{"compound": "C10H18Br2N4S2Sn", "space_group": "P-1", "method": "GAM", "calculated lowest direct bandgap [eV]": 3.577}
{"compound": "ordered Al₀.₅Ga₀.₅Te", "space_group": "Cm", "system": "+1.5% biaxial strain parallel to (001)", "method": "HSE06+D3", "d_max from Ga to its first coordination shell [Å]": 2.720, "strain perpendicular to the (001) plane [%]": -0.993}